DFT results

Task: estimate the ωB97M(2)//PBE0-D3(BJ) result for the gas-phase reaction ZnCl(NCO) → ZnCl + NCO (remark: not checked against measurements).
Answer: enthalpy of bond dissociation at 298 K 423.4 kJ mol⁻¹

Task: estimate the ωB97M-V//PBE0-D3(BJ) result for the gas-phase reaction Ir(OAc)3 → Ir(OAc)2 + OAc (remark: not checked against measurements).
Answer: enthalpy of bond dissociation at 298 K 329.3 kJ mol⁻¹, reaction Gibbs free energy at 298 K and 1 bar 269 kJ mol⁻¹, reaction Gibbs free energy at 500 K and 1 bar 228 kJ mol⁻¹ and reaction Gibbs free energy at 700 K and 1 bar 188 kJ mol⁻¹

Q: What does r2SCAN-D4//PBE0-D3(BJ) give for the gas-phase reaction ScCl3(CO) → ScCl3 + CO (remark: not checked against measurements)?
A: The enthalpy of bond dissociation at 298 K is 68.5 kJ mol⁻¹.

Task: estimate the ωB97M(2)//PBE0-D3(BJ) result for the gas-phase reaction YCp2(OSiMe3) → YCp2 + OSiMe3 (remark: not checked against measurements).
Answer: enthalpy of bond dissociation at 298 K 557.7 kJ mol⁻¹

Q: What does ωB97M(2)//PBE0-D3(BJ) give for the gas-phase reaction AlMe2(OiPr) → AlMe(OiPr) + Me (remark: not checked against measurements)?
A: The enthalpy of bond dissociation at 298 K is 350.9 kJ mol⁻¹.

Task: estimate the PBE0-D3(BJ) result for the gas-phase reaction SbMe2(SiMe3) → SbMe2 + SiMe3.
Answer: enthalpy of bond dissociation at 298 K 246.1 kJ mol⁻¹ and molar reaction entropy Δ_rS_m at 298 K and 1 bar 167 J/(mol K)

Q: What does r2SCAN-D4//PBE0-D3(BJ) give for the gas-phase reaction InCl2Br → InClBr + Cl (remark: not checked against measurements)?
A: The enthalpy of bond dissociation at 298 K is 351.2 kJ mol⁻¹.

Q: What does ωB97M(2)//PBE0-D3(BJ) give for the gas-phase reaction Zr(NMe2)4(PH3) → Zr(NMe2)4 + PH3 (remark: not checked against measurements)?
A: The enthalpy of bond dissociation at 298 K is 17.3 kJ mol⁻¹.

Task: estimate the r2SCAN-D4//PBE0-D3(BJ) result for the gas-phase reaction BiHMe2 → BiMe2 + H (remark: not checked against measurements).
Answer: enthalpy of bond dissociation at 298 K 241.9 kJ mol⁻¹

Task: estimate the PBE0-D3(BJ) result for the gas-phase reaction Ga(guan) → Ga + guan (guan: N,N'-diisopropyl-2-dimethylamidoguanidinato) (remark: not checked against measurements).
Answer: enthalpy of bond dissociation at 298 K 351.7 kJ mol⁻¹ and molar reaction entropy Δ_rS_m at 298 K and 1 bar 139 J/(mol K)

Q: What does ωB97M-V//PBE0-D3(BJ) give for the gas-phase reaction RuH2(PF3)4 → RuH(PF3)4 + H (remark: not checked against measurements)?
A: The enthalpy of bond dissociation at 298 K is 322.1 kJ mol⁻¹, the reaction Gibbs free energy at 298 K and 1 bar is 289 kJ mol⁻¹, the reaction Gibbs free energy at 500 K and 1 bar is 266 kJ mol⁻¹ and the reaction Gibbs free energy at 700 K and 1 bar is 243 kJ mol⁻¹.

Q: What does ωB97M(2)//PBE0-D3(BJ) give for the gas-phase reaction Rh(acac)(cod) → Rh(cod) + acac (acac: acetylacetonato, cod: 1,5-cyclooctadiene) (remark: not checked against measurements)?
A: The enthalpy of bond dissociation at 298 K is 446.4 kJ mol⁻¹.